Q: What does r2SCAN+D3(BJ) give for C16 Al₂Cu (remark: doubtful: it includes the strain energy of another functional's geometry)?
A: The ΔEf is -0.15 eV per atom.
Measurements on it find a formation enthalpy of -9.75 kcal/mol, or -0.141 eV/atom (298 K).

Task: estimate the optB88-vdW result for C54 TiGe₂(100) (t_film = 5.0 Å).
Answer: electronic density of states near the Fermi level (within about 0.2 eV) 0.734 states/eV per atom